[r²SCAN+rVV10] free-standing slab model of the anatase (I41/amd) TiO2 (100) surface containing 9 cation layers, clean surface (remark: not checked against measurements): tensile surface stress along the 3.77 Å in-plane lattice vector (compression negative) = 2.68 N/m, tension-positive surface stress at right angles to the cell's 3.77 Å side = 1.33 N/m, absolute off-diagonal component of the surface stress tensor, with one axis along the 3.77 Å cell edge = 0.00 N/m